| compound | symmetry | theory | remark | energy of mixing from V2Te3 and Cr2Te3 in the R-3 structure [meV/atom] |
|---|---|---|---|---|
| VCr3Te6 | R-3 | PBE | doubtful: the cell and its end members may not have kept one structure | -19.17 |